Simulation summary

tetragonal Pt-Rh-Cu-Al compound PtRh3Cu2Al6 (space group I4mm) was studied in DFT (PBEsol), where its electronic DOS in a window of about ±0.4 eV centered on the Fermi energy equals 0.329 states/eV per atom, its arithmetic mean of the Voigt and Reuss shear moduli equals 71.76 GPa, its Hill-averaged Young's modulus equals 189.9 GPa, its highest phonon frequency at q = 0 for the cell used in the calculation equals 362.1 cm⁻¹, its Hill-averaged Poisson ratio equals 0.323 and its isotropic aggregate VP equals 5.758 km s⁻¹.
Within MACE-MPA-0+D3(BJ) (machine-learned potential), monoclinic AsSBr (space group P21/m) (remark: without LO-TO splitting) is found to have a top zone-centre optical mode of 318 cm⁻¹.
rhombohedral cesium rubidium magnesium hydride Cs2RbMg3H9 (space group R-3m) (ε_[11-20] = -3%, uniaxial) was studied in WC, where its calculated minimum direct band gap equals 3.325 eV.
Within DFT (PBEsol), triclinic CsGeSeS2 (space group P1) is found to have an arithmetic mean of the Voigt and Reuss shear moduli of 5.70 GPa, a Hill-averaged Young's modulus of 14.58 GPa, a highest phonon frequency at q = 0 for the cell used in the calculation of 477.0 cm⁻¹, a Hill-averaged Poisson ratio of 0.279, an isotropic aggregate VP of 2.216 km s⁻¹ and a transverse sound velocity vt of the polycrystalline aggregate of 1.228 km s⁻¹.